Simulation summary

compound  symmetry  case  functional  remark  result
OsAl  No. 221  F_i diffusion  r2SCAN  not checked against measurements  activation barrier for 3D migration neglecting zero-point vibrational energy 0.44 eV; ZPE-corrected migration barrier for 3D diffusion 0.43 eV
amorphous SiO2 with 4.1 OH per nm²  -  reaction O-H* + O-HfI3* → (O)2HfI2* + HI (later ligand exchange; following O-H* + HfI4 → O-HfI3* + HI; the grafted Hf is bonded to one O and one OH of the surface), 1.45 nm² cell  transition-state theory on RPBE//r2SCAN+rVV10  r2SCAN+rVV10 missed its lab check on barriers; one patch of a glass that a learned potential made; the products lie above the transition state  log10 k (k in s⁻¹) at 100 °C 3.5; log10 k (k in s⁻¹) at 200 °C 5.5; log10 k (k in s⁻¹) at 300 °C 6.9; log10 k (k in s⁻¹) at 400 °C 7.8
the reaction Ti(CH3CH(CH3)O)2(NH2)* → Ti(CH3CH(CH3)O)(NH2)* + CH3CH(CH3)O* on N/Ti-terminated TiN(100)  -  -  RPBE//rev-vdW-DF2  this method puts whole depositions too far uphill  Δ_rE for separately adsorbed species 0.70 eV
NiCl2(10-14)  -  reaction Ni(SCH3)* + Cl* → Ni vacancy + NiCl(SCH3)(g) at a top Ni atom (originally bonded to 5 Cl), 1.44 nm² cell  ωB97M-V//r2SCAN+rVV10  not checked against measurements  energy to desorb the etch product 3.79 eV